- Mn4Al in P41212, transition: Néel: r2SCAN magnetic energy difference E_disordered − E_ordered 123 meV per spin, ratio of spin-disordered to spin-ordered local moment magnitude 100 %, change in pressure from ordered to disordered local moments 1.2 GPa